With ωB97M-V/SMD//B3LYP-D4, we obtain for the first transition state in the aqueous cleavage of the B-N bond of B(NH2)2-NHB(NH2)2 (a cluster model of boron nitride) by HF2⁻ (3 further explicit waters, etchant at 1 mol/L, associative path; at this point: B-F forms) a Wiberg bond order between the central B and the leaving N of 1.02, an intrinsic atomic orbital partial charge on the central boron atom of 0.78 e, an IAO charge on the leaving N of -0.85 e and a forming-bond B–F Wiberg index of 0.23.